First-principles data

amorphous Hf0.89Al0.11O1.748N0.132 was studied in r²SCAN+rVV10 (remark: a learned potential made the glass), where its cv (harmonic, 500 K) equals 0.333 J g⁻¹ K⁻¹ and its cv (harmonic, 600 K) equals 0.345 J g⁻¹ K⁻¹.
amorphous Si48C24B17N11 at 2.307 g/cm³ was studied in r²SCAN+rVV10 (remark: a learned potential made the glass; this method failed its lab check; its conductivities tend to be low), where its AF thermal conductivity at 600 K equals 0.989 W/mK.
Gd at the Ta position in amorphous Ta28.57O71.43 (site average) was studied in HSE (remark: this method failed its lab check; a learned potential made the glass), where its (0/-) CTL above the VBM equals 2.28 eV, its (0/-) CTL below the CBM equals 2.61 eV, its (-/2-) CTL above the VBM equals 1.54 eV, its (-/2-) CTL below the CBM equals 3.34 eV, its (0/2-) CTL above the VBM equals 1.91 eV and its (0/2-) CTL below the CBM equals 2.97 eV.
Within r²SCAN+rVV10, melt-quenched amorphous Si-B-O-N (cation ratio Si:B = 57:43, N/(N+O) = 0.16) (remark: a learned potential made the glass) is found to have a mass density (ρ) of 2.206 g cm⁻³, a tensile modulus of 66.818 GPa, an avg. CN of cations of 3.547, an average bond length d_avg of 1.554 angstrom and a per-atom formation energy of -2.438 eV atom⁻¹.